Calculated properties

Formula	Space group	Functional	Remark	Result
Tl4NpO5	I4/m	r2SCAN	-	electron effective mass m_n* (density of states) 8.8 m0; 300 K effective density of conduction-band states N_C 6.5e+20 per cm³; energy separation to the next conduction band of the same spin 0.00 eV; effective mass (holes) 1.0 m0; density of states effective mass of holes 1.9 m0; VB effective density of states at 300 K 6.5e+19 per cm³
BaNi2P4	I4/mmm	r2SCAN	elastically unstable	calculated density 5.12 g/cm3
RbTcF6	R-3m	r2SCAN	-	technetium site moment 1.08 μ_B
SrCu2Ge	P6_3/mmc	r2SCAN	-	formation enthalpy -0.3 eV atom⁻¹